Simulation summary

compound; system; method; remark; result
amorphous Si3N4, surface groups: 4.3 NH2/nm² + 4.3 NH/nm²; "reaction [C2H3O2]* + MoO2(acac)2 → acac* + [C2H3O2]MoO2(acac) (MoO2(acac)2 = bis(acetylacetonato)dioxomolybdenum) at a full inhibitor layer of acetic acid (bound by AcOH + NH2* → C2H3O2* + NH3; 4.3 per nm²), 10 Pa gas pressure, 1.16 nm² cell"; transition-state theory on optB88-vdW//r2SCAN+rVV10; "not checked against measurements; a higher saddle may lie on the way; from a constrained structure, not a true saddle; its edge-sharing tetrahedra may be unusually reactive; one patch of a glass that a learned potential made; the slab has a lower form; with estimated vibrations"; log10 of the rate constant of the reaction from the adsorbed state in s⁻¹ (250 °C) -18.2
low quartz (silica); As-C pair (As_Si–C_Si), charge 0, spin 1/2, about C1 symmetry, nucleus: C with 4 O at 1.38 to 1.40 Å, part of the defect, 2.95 Å from the atom with the most spin; DD-PBE0 on HSE06 geometries; this charge is never the stable one; "isotropic ¹³C hyperfine coupling a -12.5 MHz; axial ¹³C hyperfine coupling b (A∥ = a + 2b) 1.97 MHz; net spin on the atom (in its Voronoi cell) -0.002 electrons"
one Ru adatom on Ru(0001) with substitutional Sb at x = 0.25 in the first atomic layer; -; transition-state theory on RPBE with PBEsol's prefactor; "not checked against measurements; functionals disagree on its spin; the added element's arrangement is assumed"; "rate per path of hopping in the easiest direction (25 °C) 290 s⁻¹; rate per path of hopping in the easiest direction (100 °C) 29000 s⁻¹; rate per path of hopping in the easiest direction (250 °C) 5.4e+06 s⁻¹; rate per path of hopping in the easiest direction (400 °C) 9.9e+07 s⁻¹"
an adlayer of atomic Zn on Ni(111); 0.85 nm² cell; r2SCAN+rVV10//rev-vdW-DF2; "not checked against measurements; lies above a mixture of thinner and denser layers in rev-vdW-DF2"; "mean adsorption energy per adsorbate (negative if bound) (4.7 per nm²) -2.02 eV; mean adsorption energy per adsorbate (negative if bound) (7.1 per nm²) -2.10 eV; mean adsorption energy per adsorbate (negative if bound) (9.4 per nm²) -2.09 eV"
otherwise clean Si(001)-(2×1) with one P substituent in the nearest equivalent top site unbonded to the site; "reaction PH2* → PH* + H* (decomposition of an adsorbed fragment; the group's H moves to a surface Si atom that is two bonds from its site, and its P atom bonds to a surface Si atom that is bonded to its site) at the two atoms of one dimer (Si-PH2 and Si-H), in-plane supercell area 2.36 nm²"; RPBE//r2SCAN+rVV10; "not checked against measurements; a bare dimer is flat rather than buckled in some state"; reaction energy (to the product, at the best site found) -0.45 eV
rutile TiO2 with 2 Ga for Ti and 1 O vacancy in 8 formula units; lowest arrangement found, (101) film clamped to the lattice of IrO2, space group P1, the ideal rutile cell's axes; r2SCAN+rVV10; "this method missed its lab check; for one orientation of the dopants; r2SCAN+rVV10 missed a lab check of how strain shifts anatase's soft mode; undoped rutile TiO2 comes out much too soft"; "soft-mode frequency along a 68 cm-1; soft-mode frequency along b 68 cm-1; soft-mode frequency along c 143 cm-1; soft-mode share of the ionic permittivity along a 0.15; soft-mode share of the ionic permittivity along b 0.12; soft-mode share of the ionic permittivity along c 0.19"
gas-phase reaction of CoCl2 with HCl giving the oxidative-addition product CoHCl3; -; transition-state theory with Eckart tunneling on PBE0-D3(BJ)//ωB97X-D3(BJ); "the same calculation in ωB97M-V missed its lab check on rates; in ωB97M-V at 300 °C it's limited by the product's own Gibbs energy, so only an upper bound; spin-contaminated; a species has a lower, rearranged form; needs a change of spin, so may be far slower; may be far slower at low pressure; a path in another spin may be far faster"; "log10 of the rate constant in cm³ molecule⁻¹ s⁻¹ (100 °C, doublet path, high-pressure limit) -40.5; log10 of the rate constant in cm³ molecule⁻¹ s⁻¹ (200 °C, doublet path, high-pressure limit) -34.5; log10 of the rate constant in cm³ molecule⁻¹ s⁻¹ (300 °C, doublet path, high-pressure limit) -30.5; log10 of the rate constant in cm³ molecule⁻¹ s⁻¹ (400 °C, doublet path, high-pressure limit) -27.7"
Ge(SH) → Ge + SH (gas phase); -; CCSD(T)//ωB97X-D3(BJ); "not checked against measurements; an atom's spin-orbit lowering may be too small"; bond dissociation energy at 0 K 3.27 eV